Calculated properties

At the r2SCAN level, C10H8As3O6V (C2) (remark: doubtful: it includes the strain energy of another functional's geometry) shows an energy of formation of -0.2 eV/atom.

At the HSE06 level, La2FeRhO6 (R-3, No. 148) shows an onset of strong absorption (10 per μm) of 2.670 eV, a reflectance at 589 nm of 21.70 %, a refractive index at 589 nm of 2.744, an extinction coefficient at 589 nm of 0.000, a refractive index at 193 nm of 2.043 and an extinction coefficient at 193 nm of 0.816.